Simulation summary

DFT-HSE06 predicts that the gallium-lanthanum pair (GaAl–LaAl) in alpha-alumina [No. 167] (charge +1, spin 1/2, about C1 symmetry, nucleus: Al with 6 O at 1.79 to 2.04 Å, 2.0 Å from the atom with the most spin) has a quadrupole coupling constant C_Q(²⁷Al) of 5.48 MHz, a η_Q of 0.65, a ∫(ρ↑ − ρ↓) dV over the atom's Voronoi cell of -0.007 electrons, a spin-up minus spin-down s occupation in the atom's PAW sphere of -0.002 electrons, a net p-electron spin within the atom's projector augmented-wave sphere of -0.003 electrons and a N_d↑ − N_d↓ in the atom's PAW sphere of -0.002 electrons.
G0W0@ωB97X-D3(BJ)//ωB97X-D3(BJ) predicts that gaseous SiH(CF3) (name: hydrido(trifluoromethyl)silicon) has an E_B of occupied level 7 (numbered from the HOMO, degenerate levels grouped) of 19.9 eV and an E_B of occupied level 8 (numbered from the HOMO, degenerate levels grouped) of 20.0 eV.